Calculations on Fe3Ni4 (C2/m) with PBE yield a shortest distance from Fe to its first shell of neighbours of 2.485 Å and a longest distance from Fe to its first shell of neighbours of 2.649 Å.